crystal & symmetry & system & functional & theoretical energy gap [eV] & observed \\
\hline
orthorhombic GeSi2O6 & C222 & - & HSE06@PBE & 6.36 & - \\
2H-SiC & - & uniaxial strain ∥ [1-100]: -1.2% & HSE06@PBE & 3.08 & unstrained SiC (2H, P63mc): band gap 3.33 eV \\
tetragonal MoO2 & I41/amd & - & DFT (LDA) & 0.00 & - \\
orthorhombic Ge2GaSb3Se8 & C222 & - & SCAN & 0.00 & - \\
Nb5S4 & I4/m & - & DFT (LDA) & 0.00 & - \\
cubic CuIn5O8 & F-43m & uniaxially strained by +1.5% along [001], zero transverse strain & DFT-PBEsol & 0.00 & - \\
SnSi7 & P3m1 & +2% biaxial strain in the (0001) plane & rev-vdW-DF2 & 0.00 & - \\
monoclinic NiAsSe3 & C2/m & under biaxial strain of -3.6% in the (001) plane, other dimensions fixed & rev-vdW-DF2 & 0.00 & - \\
cubic WO3 & - & (110) in-plane biaxial strain of +2% & PBE0@PBE & 2.71 & unstrained WO3 (phase not stated): band gap 2.8 eV (orthorhombic) \\
monoclinic AlBNAs & Cm & at the lattice parameters of AlBNP & r2SCAN+rVV10 & 0.00 & - \\
ZrBr2 & - & sheet, on the lattice of ZrI2 & DFT (LDA) & 0.25 & - \\
h-BN & P63/mmc & +1.5% shear strain between [11-20] and [1-100] & optB88-vdW & 3.61 & unstrained BN (hexagonal, P63/mmc): band gap 5.97 eV (single crystal) \\